formula  case  theory  remark  XPS chemical shift of Zr 3d5/2 from the substrate component [eV]
bare monoclinic ZrO2(-111)  surface Zr atom (bonded to 6 O, and to C of the adsorbate; 1.3 Å below the adsorbate-free surface's top heavy atom; one of 3 alike) beside intact adsorbed MgCp2, coverage 0.75 per nm²  HSE06 ΔSCF on r2SCAN+rVV10 geometries  its lab check passed, but had no case like this; partly dissociated, with a bond stretched by over 18%; less sure for a transition metal in a compound  0.01